First-principles data

L12 Ni3Pd (Pm-3m) | MACE-MPA-0 (machine-learned potential) | isotropic shear modulus μ (Hill approximation): 88.56 GPa | E_VRH: 230.5 GPa | elastic modulus C11: 266.4 GPa | elastic modulus C12: 157.0 GPa | elastic modulus C44: 122.3 GPa | isotropic Poisson ratio (VRH): 0.301
PbSbAsO6 (P312) | GW (G0W0 from PBE) | theoretical energy band gap: 3.63 eV
LiAg intermetallic (P4/mmm) | PBE+D3(BJ) | theoretical energy band gap: 0.00 eV
Mg6S4TeSe (P3) | PET-MAD-S 1.6 (machine-learned potential) | E_form: -1.52 eV per atom
Ag3In (P-3m1), neutral In-on-Ag antisite (next to 12 Ag), 36-atom cell, Ag-rich | SevenNet-l3i5 (machine-learned potential) | E_f: -0.34 eV
cadmium tin arsenide CdSnAs2 (R-3m) | r2SCAN | unit cell dimension a: 3.997 Å | c-axis length: 19.80 Å
vanadium titanium oxide VTiO4 (Cmmm), (0 1 0) surface plane, t_film = 13.0 Å | PBEsol | γ_surf: 0.40 J m⁻²
Mo6IrAu intermetallic (Pm-3), platinum at the gold position, substituted fraction x = 1/4 | r2SCAN+D3(BJ)-ATM (remark: doubtful: the average over energy may be far from the value at the Fermi level itself, and can even change the other way) | mean density of states in a window of roughly ±0.4 eV centred on EF: 0.998 states/eV per atom
HfZrO4 (Pc), (010) surface, 5.3 Å film | PBE | VBM depth below vacuum: 7.18 eV
(1 0 0)-oriented Pb3SSeTe surface (I4mm), t_film = 8.7 Å | PBE (remark: doubtful: it includes the strain energy of another functional's geometry) | γ_surf: 0.14 J m⁻²
tungsten rhenium sulfide WReS4 (Cm), 2D sheet, 1 monolayer | optB88-vdW | theoretical energy band gap: 0.00 eV
BaSr2Ca15 (C2/m) | r2SCAN | density ρ: 1.849 g/cc | mean nearest-neighbour distance: 3.956 Å | unit cell dimension a: 13.30 Å | lattice constant b: 12.01 Å | c-axis length: 11.36 Å | ∠(a, c) of the conventional cell: 115.2 degrees
InSi2TaO8 (I-4m2), lead at the indium position, substituted fraction x = 1/4 | MACE-MPA-0 (machine-learned potential) | substitution energy E_sub: 2.40 eV
indium telluride InTe (I4/mcm), (1 0 1) surface plane, t_film = 8.1 Å | PBEsol | mean nearest-neighbour distance: 2.872 Å | film thickness (nucleus to nucleus): 6.230 Å | smallest interatomic separation: 2.658 Å
(1 1 0)-oriented anatase TiO2 surface (I41/amd), t_film = 6.7 Å | RPBE | CBM depth below vacuum: 4.09 eV [measured: TiO2 (anatase, I41/amd): electron affinity = 3.9 eV]
rock-salt RbH (Fm-3m), (110) surface, 10.5 Å film | r2SCAN+rVV10 | CBM depth below vacuum: 0.63 eV